First-principles data

Q: What does r²SCAN give for the neutral Zr vacancy in intermetallic Zr6AuSn (Pm-3) (32-atom supercell, referenced to the pure elements)?
A: The formation energy E_f is 2.49 eV.

Q: What does MS1 give for the Bi4S5Se (010) surface (C2/m) (6.1 Å thin film)?
A: The VBM depth below vacuum is 5.37 eV.

Q: What does DFT-LDA give for the (101) surface of Mg5Zr4 (I4/mmm) (7.6 Å film)?
A: The DOS within ~0.2 eV of EF is 1.173 states/eV per atom.

Q: What does GGA-PBEsol give for B on the C site in TiZrCSe (P63mc) (1/8 substitution)?
A: The DOS within ~0.4 eV of EF is 0.269 states/eV per atom.

Q: What does rev-vdW-DF2 give for Mg14NbCu (P-6m2)?
A: The DOS within ~0.4 eV of EF is 0.426 states/eV per atom.

Task: estimate the r²SCAN result for Zn6TeS5 (P31m).
Answer: average volume per atom 20.9 Å³/atom

Task: estimate the r²SCAN result for H substituting for O (site 2 of 5) in Ba2TiSnO6 (Pmm2) (4.17% H) (remark: doubtful: the moment doesn't fit the electron count, so bands are partly filled on this k-mesh).
Answer: M_tot per cell 0.700 μB and largest single-site spin moment (m_max) 0.215 μB

Task: estimate the optB86b-vdW result for Cu substituting for Ti in NiAs-type TiSe (P63/mmc) (1 in 18) (remark: doubtful: it includes the strain energy of another functional's geometry).
Answer: substitutional energy 2.20 eV

Q: What does r²SCAN give for TiTaAl4 (Cmcm)?
A: The lattice parameter a is 3.904 Å, the unit cell dimension b is 12.16 Å and the lattice parameter c is 7.982 Å.

Q: What does BEEF-vdW give for the plutonium ditelluride (100) surface (P4/nmm) (10.9 Å thin film)?
A: The DOS within ~0.2 eV of EF is 1.959 states/eV per atom, the spin polarization near the Fermi level is 93.07 % and the largest single-site spin moment (m_max) is 5.167 μB.

Q: What does HSE give for the neutral S vacancy (site 2 of 7) in a sheet of Hf4S7Se (36-site supercell)?
A: The E_vac − EF is 4.76 eV.

Task: estimate the PET-OMat-S+D3(BJ) (machine-learned potential) result for Ba2Pd2SeS3 (Pm).
Answer: E_f -1.26 eV atom⁻¹

Q: What does r2SCAN+rVV10 give for intermetallic Nb6NiCu (I4/mmm)?
A: The average volume per atom is 16.2 Å³/atom.

Task: estimate the HSE result for Ag on the Mg site in intermetallic Mg2YPt9 (P4/mmm) (1/4 substitution).
Answer: DOS within ~0.4 eV of EF 0.648 states/eV per atom

Q: What does HSE06@PBE give for the zinc telluride (10-10) surface (P63mc) (3.7 Å thin film)?
A: The theoretical bandgap is 2.76 eV.
When bulk ZnTe (phase not stated) is measured, the band gap is 2.38 eV (77 K).

Task: estimate the GGA-PBEsol result for Mg on the Au site in Ba3Au2Zn2As4 (barium gold zinc arsenide) (P-3m1) (1/6 substitution).
Answer: substitutional energy 0.73 eV

Q: What does HSE give for Ta on the Nb site (site 1 of 3) in WNb5C2N4 (Imm2) (1/10 substitution)?
A: The DOS within ~0.4 eV of EF is 0.269 states/eV per atom.

Task: estimate the GGA-PBEsol result for HfTiSi4 (hafnium titanium silicide) (Pmma).
Answer: theoretical bandgap 0.00 eV

Task: estimate the r²SCAN result for the (010) surface of Au3In4Sb2 (Immm) (9.4 Å film).
Answer: DOS within ~0.2 eV of EF 0.341 states/eV per atom

Q: What does HSE give for Sn substituting for Cu in CaCuO2 (P4/mmm) (1 in 8)?
A: The DOS within ~0.4 eV of EF is 0.078 states/eV per atom.

Task: estimate the GGA-PBEsol result for Sb on the S site (site 2 of 5) in Sn2Hf2S5Se3 (Pm) (1/10 substitution).
Answer: theoretical electronic gap between occupied and empty levels 0.000 eV

Q: What does AM05 give for a neutral Ag-on-Al antisite in Ag5Al (P4/mmm) (24-atom cell, Ag-rich) (remark: doubtful: it includes the strain energy of another functional's geometry)?
A: The formation energy E_f is -0.10 eV.

Q: What does r²SCAN give for the (101) face of VMoTaO6 (vanadium molybdenum tantalum oxide) (P-421m) (8.3 Å thin film)?
A: The CBM depth below vacuum is 4.60 eV.

Task: estimate the optB88-vdW result for Na substituting for Ti in B11 TiAu (P4/nmm) (1 in 16).
Answer: DOS within ~0.4 eV of EF 0.750 states/eV per atom